Calculated properties

| compound | system | functional | remark | ⁷⁵As isotropic hyperfine coupling constant a_iso [MHz] | ⁷⁵As anisotropic hyperfine constant b (A∥ = a + 2b) [MHz] |
|---|---|---|---|---|---|
| gallium arsenide | arsenic-site vacancy next to a tin-on-gallium substitution (VAs–SnGa), charge +1, spin 1/2, about Cs symmetry, nucleus: As with 3 Ga at 2.44 to 2.46 Å and 1 Sn at 2.73 Å, 5.99 Å from the atom with the most spin | DD-PBE0 on HSE06 geometries | this charge is never the stable one; the isotropic part lacks core polarization | 246 | 22.7 |